crystal & space group & system & theory & remark & valence band maximum below the vacuum level [eV] \\
\hline
Mo2Se3Te & - & S_{Se} (site 2 of 3) in a sheet, 1 in every 18 substituted & DFT-PBEsol & doubtful & 5.42 \\
CsMoO3 & P21/m & (001) surface, 14.2 Å film & DFT-HSE06 & - & 4.23 \\